Simulation summary

Q: What does r2SCAN give for Fr1 La1 O6 Se2 [#15]?
A: The La 5d PDOS per atom integrated over occupied states is 1.1, the lanthanum 5d band centre (filled states only, valence band top at zero) is -3.07 eV, the La 4f PDOS per atom integrated over occupied states is 0.2, the lanthanum 4f band centre (filled states only, valence band top at zero) is -1.92 eV, the Se 4p PDOS per atom integrated over occupied states is 2.1 and the selenium 4p band centre (filled states only, valence band top at zero) is -4.62 eV.